Within r²SCAN, Rb2IrBr2F4 [No. 139] is found to have a net moment of 0.11 μB/atom.